Calculated properties

[HISS] unsaturated bond on a Ge atom bonded to three other Ge atoms, close to the interface of GeO2 on Ge(111), 1.0 Å into the Ge from interface 1, total charge 0, reaction: Ge• + H2 → Ge-H + H (remark: one path at one site in one model; the released atom ends up bonded, not free; may include a change elsewhere in the stack; not checked against measurements): ETS − E(DB⁰) − E(H2, gas) = 1.63 eV, formation energy of the final state from the neutral dangling bond and gas-phase H2 = 0.44 eV